Computed values

formula; space group; method; calculated minimum direct band gap [eV]
Fe2CrO4; P4122; r2SCAN+U; 1.97
K3 Li1 Si4; P2_13; HSE06; 2.28